DFT results

bare β-Si3N4(0001), C atom (bonded to 3 H and C; 4.3 Å above the adsorbate-free surface's top heavy atom; one of 2 alike) of intact adsorbed SiH3(NiPr2), coverage 0.67 per nm²
functional: HSE06 ΔSCF on r2SCAN+rVV10 geometries
remark: its lab check passed, but had no case like this; the surface is metastable, as it has a lower form; at best metastable, as a reacted form is lower
C 1s BE (vs. E_vac of the adsorbate-free surface, one-point calibration to experiment): 291.21 eV

F-terminated amorphous HfO2 (6.7 F nm⁻²), C atom (in CHO2; bonded to H and 2 O) of reacted HCOOH (split into CHO2 (on Hf) and H (on O)), 0.84 nm⁻² coverage
functional: r2SCAN ΔSCF on r2SCAN+rVV10 geometries
remark: its lab check passed, but had no case like this; one small patch, and a learned potential made the glass; the surface is metastable, as it has a lower form; other products may be lower; less sure, as electrons probably drifted into a level that the hole pulls down
C 1s BE (vs. E_vac of the adsorbate-free surface, one-point calibration to experiment): 294.14 eV

2×1-reconstructed Si(100) slab with both atoms of every dimer singly F-terminated, C atom (bonded to 3 H and Al; C-Al 1.95 Å) of intact adsorbed AlMe3, 0.85 nm⁻² coverage
functional: HSE06 ΔSCF on r2SCAN+rVV10 geometries
remark: its lab check passed, but had no case like this; at best metastable, as a reacted form is lower
C 1s BE (vs. E_vac of the adsorbate-free surface, one-point calibration to experiment): 288.46 eV

α-cristobalite SiO2(101) surface with 4.9 single silanol groups per nm², C atom (in a molecule with no bond to the surface; bonded to 2 H, N and C; one of 2 alike) of intact adsorbed ethylenediamine, 0.61 nm⁻² coverage
functional: PBEsol ΔSCF on r2SCAN+rVV10 geometries
remark: its lab check passed, but had no case like this
C 1s BE (vs. E_vac of the adsorbate-free surface, one-point calibration to experiment): 291.90 eV